Simulation summary

Crystal	Case	Functional	Remark	Result
W(110) (clean surface)	reaction TaCl5 → TaCl4* + Cl* at a full inhibitor layer of butanethiol (bound by BuSH → C4H9S* + ½ H2; 6.1 per nm²), less one molecule per cell,, 1.48 nm² cell	rev-vdW-DF2//r2SCAN+rVV10	not checked against measurements; the inhibitors move aside, over an unknown barrier; the reference layer relaxed to a lower form; the top may be a constrained point on the way into the layer	transition-state energy (relative to the separated reactants) 1.01 eV; shift of the transition-state energy by the inhibitor (inhibited less uninhibited surface, each at its best site) 4.99 eV
Ru(0001) (clean surface)	reaction [C4H7O2]* + Ru(tmm)(CO)3 → [C4H7O2]Ru(tmm)(CO)2* + CO (Ru(tmm)(CO)3 = tricarbonyl(trimethylenemethane)ruthenium) at a full inhibitor layer of butanoic acid (bound by nPrCOOH → C4H7O2* + ½ H2; 6.3 per nm²), less one molecule per cell,, 1.57 nm² cell	r2SCAN+rVV10	not checked against measurements; from a constrained structure, not a true saddle	transition-state energy (relative to the separated reactants) 4.98 eV; activation barrier (from the adsorbed state) 5.36 eV
amorphous HfO$_2$ with 6.7 × 10¹⁴ F atoms/cm²	reaction [C4H9S]* + MoO2Cl2 → Cl* + [C4H9S]MoO2Cl at a full inhibitor layer of butanethiol (bound by BuSH + F* → C4H9S* + HF; 4.2 per nm²), less one molecule per cell,, 1.19 nm² cell	r2SCAN+rVV10	not checked against measurements; from a constrained structure, not a true saddle; one patch of a glass that a learned potential made; the slab has a lower form; the true top may be higher	transition-state energy (relative to the separated reactants) -0.35 eV; activation barrier (from the adsorbed state) 0.77 eV
bare TiN(100)	reaction [C4H10O3P]* + Mo(CO)6 → [C4H10O3P]Mo(CO)5* + CO at a full inhibitor layer of butylphosphonic acid (bound by BuPO3H2 → PC4H10O3* + ½ H2; 5.6 per nm²), 1.78 nm² cell	r2SCAN+rVV10	not checked against measurements; from a constrained structure, not a true saddle	transition-state energy (relative to the separated reactants) 7.01 eV; activation barrier (from the adsorbed state) 7.32 eV
non-crystalline SiO$_2$ with 4.1 surface OH groups per square nanometer	reaction O-[C10H23Si]* + Hf(NMe2)4 → O-Hf(NMe2)3* + [C10H23Si]NMe2 (Hf(NMe2)4 = tetrakis(dimethylamido)hafnium) at a full inhibitor layer of (dimethylamino)dimethyl(octyl)silane (bound by SiMe2(nOct)(NMe2) + H* → SiC10H23* + C2H7N; 2.8 per nm²), 1.45 nm² cell	ωB97M-V//r2SCAN+rVV10	not checked against measurements; one patch of a glass that a learned potential made; the slab has a lower form	transition-state energy (relative to the separated reactants) 1.39 eV; activation barrier (from the adsorbed state) 2.56 eV; reaction energy (from the separated reactants to the adsorbed products) 0.51 eV; reaction energy (from the separated reactants to the separated products) 0.57 eV